## YTaO4(−111) with a Pt(111) overlayer
r2SCAN+rVV10 results
metal–substrate distance: 2.05 Å

## diamond-type C(110) with an Os(0001) overlayer
r2SCAN+rVV10 results
metal–substrate distance: 1.93 Å

## MgO(001) with a Rh(111) overlayer
r2SCAN+rVV10 results
metal–substrate distance: 2.54 Å

## LaScO3(100) with a Zr(0001) overlayer
r2SCAN+rVV10 results
metal–substrate distance: 1.38 Å

## Pt(111) on TiO2(001) (brookite structure)
r2SCAN+rVV10 results
metal–substrate distance: 1.98 Å

## MgSiN2(100) with a Ba(110) overlayer
r2SCAN+rVV10 results
metal–substrate distance: 2.13 Å

## tetragonal zirconia-type ZrO2(101) with a Be(0001) overlayer
r2SCAN+rVV10 results
metal–substrate distance: 0.79 Å

## Li3PO4(010) with a Ni(111) overlayer
r2SCAN+rVV10 results
metal–substrate distance: 2.40 Å

## Ni(001) on La2SiO5(−101) (X1 oxyorthosilicate structure)
r2SCAN+rVV10 results
metal–substrate distance: 1.63 Å

## Cu(111) on LaOCl(001) (matlockite structure)
r2SCAN+rVV10 results
metal–substrate distance: 2.65 Å

## tetragonal zirconia-type HfO2(001) with a TiAl(101) overlayer
r2SCAN+rVV10 results
metal–substrate distance: 1.20 Å

## Si2N2O(110) with an Ir(111) overlayer
r2SCAN+rVV10 results
metal–substrate distance: 2.01 Å

## MgAl2O4(001) with a Cu(111) overlayer
r2SCAN+rVV10 results
metal–substrate distance: 2.41 Å

## AlF3(11−20) with a Ni(001) overlayer
r2SCAN+rVV10 results
metal–substrate distance: 2.09 Å

## LaAlO3(10−10) with a CuPd(110) overlayer
r2SCAN+rVV10 results
metal–substrate distance: 1.30 Å

## Sr-terminated SrHfO3(101) with a Zn(0001) overlayer
r2SCAN+rVV10 results
metal–substrate distance: 2.66 Å

## Al(111) on Ti-ended Ti5Si3(0001) (Mn5Si3 structure)
r2SCAN+rVV10 results
metal–substrate distance: 1.30 Å

## N-terminated Ta2N(−12−11) with a Rh(001) overlayer
r2SCAN+rVV10 results
metal–substrate distance: 1.27 Å

## La2SiO5(−101) with a Ru(0001) overlayer
r2SCAN+rVV10 results
metal–substrate distance: 2.05 Å

## CaO(001) with a Ru(0001) overlayer
r2SCAN+rVV10 results
metal–substrate distance: 2.57 Å

## diamond-type C(110) with an Y(0001) overlayer
r2SCAN+rVV10 results
metal–substrate distance: 1.86 Å

## TiN(001) on Hf-ended SrHfO3(010) (orthorhombic perovskite structure)
r2SCAN+rVV10 results
metal–substrate distance: 2.12 Å

## Nb2O5(111) with a Nb(110) overlayer
r2SCAN+rVV10 results
metal–substrate distance: 1.17 Å

## TiN(001) on CaCO3(10−14) (calcite structure)
r2SCAN+rVV10 results
metal–substrate distance: 2.12 Å